DFT results

| Crystal | Space group | System | Theory | Remark | Result |
|---|---|---|---|---|---|
| CsSmCdTe3 | Cmcm | (010) surface | band alignment in G0W0 (on r2SCAN's bands) | 4f levels left out | ionisation energy by G0W0 3.80 eV; electron affinity by G0W0 0.96 eV |
| BaCdPF | P4/nmm | carriers: holes | HSE06 without spin-orbit coupling, at 300 K | - | density-of-states mass of the holes in HSE06 without spin-orbit coupling 2.70 mₑ |
| Sr2ZnS3 | Pnma | - | DD-r2SCANH with spin-orbit coupling | - | excess of the least direct gap over the band gap by DD-r2SCANH 0.00 eV |
| scheelite-type zirconium germanate | - | - | HSE06 (on a learned potential's structures, which DFT didn't relax again where its forces were small, with any size correction from that potential's own relaxations, and in HSE06's lattice) | - | migration barrier for O by vacancies along the easiest path, by HSE06 1.32 eV |